Computed values

With MGGAC, we obtain for a neutral Al_Hf center (site 4 of 5) in Hf₁₂ZrAl₃ intermetallic (P4/mmm) (supercell size: 32 atoms) a density of states N(E) averaged over approximately EF ± 0.4 eV of 0.900 states/eV per atom.
With PBEsol, we obtain for BaZn₂Bi₂ intermetallic (P3̄m1) a formation energy per atom of -0.34 eV atom⁻¹.
With WC, we obtain for Cs₂NaLi₂Br₅ (cesium sodium lithium bromide) (C2/m) a hole conductivity effective mass (directional harmonic mean) of 1.364 m_e.
With Stillinger-Weber (force field), we obtain for Cd₂HgS₂Te (Imm2) a bulk modulus B of 55 GPa.
Calculations on the (100) surface of SnGe₂ (tin germanide) (C2/m) (d_slab = 9.0 Å, hydrogen termination) with HSE06 (remark: doubtful: this k-mesh is coarse for a metal) yield a CBM depth below vacuum of 3.81 eV.
With AM05, we obtain for a neutral Hg vacancy in KNaHg2Br6 (R-3) (40-atom cell, from the pure elements) (remark: doubtful: it includes the strain energy of another functional's geometry) an E_form of 2.94 eV.
With r2SCAN, we obtain for the (110) surface of Sc3GaO (Cmcm) (6.4 Å film) a mean nearest-neighbour distance of 2.266 Å, a geometric slab thickness excluding atomic radii of 5.346 Å and a minimum distance between any two atoms of 2.084 Å.
Calculations on a (001)-oriented film of Sr₂Pd intermetallic (around 10 Å in thickness) with r2SCAN yield a density of states N(E) averaged over approximately EF ± 0.2 eV of 0.693 states/eV per atom.